Simulation summary

compound	system	functional	remark	Et − Ev (+2/+1), 4H-SiC [eV]
a C dangling bond (backed by three Si, a C adatom over a second-layer C) with added F near the interface of nitrided SiO2 on the polar faces of 4H-SiC	0.4 Å into the amorphous SiO2 from interface 1, the Si face, (0001), of 4H-SiC against nitrided SiO2	r2SCAN meta-GGA	one site in one model; a metastable level in HSE06; a lower structure may be missing; the same calculation in HSE06 missed its lab check	0.73